DFT results

the transition state for diffusion of N into the Si-terminated C49-TiSi2(021) surface, axes a < c < b, 1.2 N atoms/nm², between its most stable site up to 2.37 Å deep and that 2.37 to 4.73 Å deep
functional: rev-vdW-DF2
remark: the real surface would probably be partly covered by its own adatoms
N z-coordinate relative to the top atoms of the clean slab (positive towards vacuum): -3.89 Å
d_min(N–Si): 1.74 Å
d_min(N–Ti): 1.97 Å
Bader charge on N: -2.11 e